First-principles data

## bare α-Al2O3(0001), surface Al atom (bonded to 3 O, and to F of the adsorbate; 0.4 Å above the adsorbate-free surface's top heavy atom) beside intact adsorbed BF3, coverage 0.73 per nm²
r2SCAN ΔSCF on r2SCAN+rVV10 geometries results
remark: its lab check passed, but had no case like this; partly dissociated, with a bond stretched by over 18%
ΔBE(Al 2p3/2) vs. the substrate peak: 0.56 eV
Al 2p3/2 BE shift from the substrate line (initial-state part only): -0.02 eV
final-state term of ΔEB(Al 2p3/2) relative to the substrate peak: 0.58 eV

## clean (110)-oriented RuAl surface, surface Al atom (bonded to 6 Ru and 3 Al, and to S of the adsorbate; level with the adsorbate-free surface's top heavy atom) beside intact adsorbed COS, surface coverage 1.00 nm⁻²
RPBE ΔSCF on r2SCAN+rVV10 geometries results
remark: its lab check passed, but had no case like this; at best metastable, as a reacted form is lower
ΔBE(Al 2p3/2) vs. the substrate peak: 0.50 eV

## bare AlN(10-10), surface Al atom (bonded to 3 N, and to Cl of the adsorbate; 0.1 Å below the adsorbate-free surface's top heavy atom) beside reacted SiH2Cl2 (split into ClH2Si (on Al and N) and Cl (on Al)), coverage 1.08 per nm²
PBEsol ΔSCF on r2SCAN+rVV10 geometries results
remark: its lab check passed, but had no case like this; other products may be lower
ΔBE(Al 2p3/2) vs. the substrate peak: 0.45 eV

## clean (110)-oriented NiAl surface, surface Al atom (bonded to 6 Ni and 2 Al, and to N of the adsorbate; 0.2 Å above the adsorbate-free surface's top heavy atom) beside intact adsorbed HNEtMe, surface coverage 1.08 nm⁻²
r2SCAN ΔSCF on r2SCAN+rVV10 geometries results
remark: its lab check passed, but had no case like this
ΔBE(Al 2p3/2) vs. the substrate peak: 0.29 eV
Al 2p3/2 BE shift from the substrate line (initial-state part only): 0.41 eV
final-state term of ΔEB(Al 2p3/2) relative to the substrate peak: -0.12 eV